DFT results

LiNO3 [R-3c] by PBE0 => theoretical band gap 6.03 eV